Calculated properties

With HSE06, we obtain for the (110) surface of tetragonal Ru2AuAl3 [P4/mmm] (film thickness 8.7 Å) a work function of 4.8 eV.

Calculations on the (110) surface of tetragonal Ti2CoGa [P4/mmm] (film thickness 7.8 Å) with r2SCAN yield a work function of 4.2 eV.